Formula  System  Theory  Remark  Net spin on the atom (in its Voronoi cell) [electrons]
silicon-I  hydrogen-oxygen pair (H_i–O_i), charge 0, spin 1/2, about Cs symmetry, nucleus: Si with 1 H at 1.56 Å, 1 O at 1.62 Å and 2 Si at 2.30 Å, 3.02 Å from the atom with the most spin  PBEsol on HSE06 geometries  this charge is never the stable one; probably depends on the cell's size  0.059